zinc-blende InP, C_P center, T_d configuration in charge state -1 by PBEsol at r²SCAN's lattice → average C–In bond length (4 bonds of the defect C, 64-site supercell, single k-point) 2.227 angstrom